Calculated properties

compound & system & theory & remark & result \\
\hline
hydroxylated monoclinic HfO$_{2}$($\bar{1}$11) surface with 2.3 terminal and 2.3 bridging OH groups per nm² & reaction O-[C3H9Si]* + Ru(EtCp)2 → O-Ru(EtCp)* + [C3H9Si]EtCp (Ru(EtCp)2 = bis(ethylcyclopentadienyl)ruthenium) at a full inhibitor layer of (dimethylamino)trimethylsilane (bound by SiMe3(NMe2) + H* → SiC3H9* + C2H7N; 3.1 per nm²), 1.31 nm² cell, gas at 10 Pa & transition-state theory on r2SCAN+rVV10 & not checked against measurements; from a constrained structure, not a true saddle; with estimated vibrations & log10 of the reactive sticking probability at 250 °C -56.8 \\
Cu (111), bare & reaction Ir(MeCp)(chd) → C12H14Ir* + H* (by C-H scission; Ir(MeCp)(chd) = (1,3-cyclohexadiene)(methylcyclopentadienyl)iridium), 0.88 nm² cell, gas at 10 Pa & transition-state theory on rev-vdW-DF2//r2SCAN+rVV10 & this method missed its lab check on sticking probabilities; with estimated vibrations & Arrhenius activation energy of the reaction from the adsorbed state at 250 °C 0.94 eV; log10 of the rate constant from the adsorbed state in s⁻¹ at 250 °C 3.4; log10 of the backward rate constant (s⁻¹) at 250 °C 5.9; log10 of the reactive sticking probability at 250 °C -8.3 \\
hydrogen-passivated Si$_{0.5}$Ge$_{0.5}$(100)-(2×1) surface with a single H on every dimer atom & reaction Si-H* + MoCl5 → Si-MoCl4* + HCl, 1.22 nm² cell, gas at 10 Pa & transition-state theory on rev-vdW-DF2//r2SCAN+rVV10 & this method missed its lab check on sticking probabilities; one random arrangement of the alloy; with estimated vibrations & base-10 logarithm of the per-site net rate in s⁻¹ at 150 °C, assuming no competing reactions 0.4; base-10 logarithm of the per-site net rate in s⁻¹ at 250 °C, assuming no competing reactions 0.3; base-10 logarithm of the per-site net rate in s⁻¹ at 350 °C, assuming no competing reactions 0.2; base-10 logarithm of the per-site net rate in s⁻¹ at 450 °C, assuming no competing reactions 0.2 \\
bare TiN(100) & reaction RuO4 → RuO4* (between the inhibitors) at a full inhibitor layer of 1-hexyne (bound by BuCCH → C6H9* + ½ H2; 5.6 per nm²), 1.78 nm² cell & rev-vdW-DF2//r2SCAN+rVV10 & not checked against measurements; the inhibitors move aside, over an unknown barrier; the top may be a constrained point on the way into the layer & ΔE‡ relative to the separated reactants -0.34 eV \\
Ru (10$\bar{1}$0), bare & inhibitor layer of (dimethylamino)trimethylsilane (bound by SiMe3(NMe2) → SiC5H14N* + ½ H2), 0.92 nm² cell & r2SCAN+rVV10 & this method missed its lab check on layers' densities and losses & differential adsorption reaction energy per molecule, 0 → 1.1 molecules/nm² (negative = exothermic) -1.75 eV \\
Mo (110), bare & reaction Si(OH)(OtBu)3 → Si(OH)(OtBu)2* + OtBu* (Si(OH)(OtBu)3 = tris(tert-butoxy)(hydroxy)silane) at a full inhibitor layer of butanethiol (bound by BuSH → C4H9S* + ½ H2; 5.9 per nm²), less one molecule per cell,, 1.54 nm² cell, gas at 10 Pa & transition-state theory on r2SCAN+rVV10 & not checked against measurements; a structure isn't fully relaxed; a surface atom is drawn up, over an unknown barrier; from a constrained structure, not a true saddle; the inhibitors move aside, over an unknown barrier; with estimated vibrations & log₁₀ of the Arrhenius prefactor for the surface reaction starting from the adsorbed state, in s⁻¹, at 250 °C 11.8; log10 of the rate constant from the adsorbed state in s⁻¹ at 250 °C -71.8 \\
amorphous SiO$_{2}$ surface with 4.1 F atoms per nm² & reaction MoOCl4 → MoOCl3* + Cl*, 1.45 nm² cell, gas at 10 Pa & transition-state theory on rev-vdW-DF2//r2SCAN+rVV10 & this method missed its lab check on sticking probabilities; one patch of a glass that a learned potential made; the slab has a lower form; with estimated vibrations & log10 of the rate constant from the adsorbed state in s⁻¹ at 250 °C -13.3 \\
non-crystalline Ta$_{2}$O$_{5}$ with 4.7 OH groups per square nanometre and Mo(=NtBu)2(NMe2) grafted onto O by dimethylamine elimination between Mo(=NtBu)2(NMe2)2 and a surface O-H group & reaction Mo(NtBu)2(NMe2)* + H2 → MoH(NtBu)(NHtBu)(NMe2)*, 1.27 nm² cell & ωB97M-V//r2SCAN+rVV10 & not checked against measurements; one patch of a glass that a learned potential made; the reference surface relaxed to a lower form; the slab has a lower form & reaction barrier from the adsorbed state 1.63 eV; ΔE‡ relative to the separated reactants 1.55 eV; ΔE$_{rxn}$ (separated reactants → adsorbed products) -0.23 eV \\
H/Si(100)-(2×1) at one H per dimer atom & reaction C4H10O3P* + H2 → BuPO3H2 + H* at a full inhibitor layer of butylphosphonic acid (bound by BuPO3H2 + H* → PC4H10O3* + H2; 5.1 per nm²), 1.18 nm² cell, gas at 10 Pa & transition-state theory on optB88-vdW//r2SCAN+rVV10 & r2SCAN+rVV10 missed its lab check on layers' densities and losses; an upper limit; from a constrained structure, not a true saddle; with estimated vibrations & Arrhenius activation energy of the reaction from the adsorbed state at 250 °C 2.67 eV; log10 of the rate constant from the adsorbed state in s⁻¹ at 250 °C -14.8; log10 of the reactive sticking probability at 250 °C -26.8 \\
bare W(110) & bis(cyclopentadienyl)dihydridomolybdenum adsorbed on a full inhibitor layer of butanethiol (bound by BuSH → C4H9S* + ½ H2; 6.1 per nm²), 1.48 nm² cell & transition-state theory on optB88-vdW//r2SCAN+rVV10 & not checked against measurements; with estimated vibrations & log10 of the molecular desorption rate constant in s⁻¹ at 150 °C 12.5 \\
AlN(0001), with NH2 on three in four of the top Al atoms and NH3 on the rest, carrying the product of Mo(PhEt)2 → Mo(PhEt)* + PhEt & reaction Mo(PhEt)* + H2 → MoH(PhEt·H)*, 1.00 nm² cell, gas at 10 Pa & transition-state theory on HSE06-D3(BJ)//r2SCAN+rVV10 & not checked against measurements; a higher saddle may lie on the way; a lower path may exist; its electronic state is in doubt; the adsorbed and transition states count from slightly different forms of the surface; the polar slab has an unscreened field; the precursor's own reaction is doubtful; the reference surface relaxed to a lower form; with estimated vibrations & log10 of the rate constant from the adsorbed state in s⁻¹ at 250 °C 2.9 \\
amorphous Si3N4 with 4.3 NH2 and 4.3 NH per nm² & reaction N-H* + CCTBA → N-Co2(CO)6(C6H10·H)* (with further changes of bonds; CCTBA = dicobalt hexacarbonyl tert-butylacetylene), 1.16 nm² cell & r2SCAN+rVV10 & one patch of a glass that a learned potential made; the slab has a lower form & partial charge of the reacting N atom at the transition state from Bader analysis -1.60 e; partial charge of the reacting H atom at the transition state from Bader analysis 0.29 e; partial charge of the reacting C atom at the transition state from Bader analysis -0.29 e; partial charge of the reacting Co atom at the transition state from Bader analysis 0.84 e \\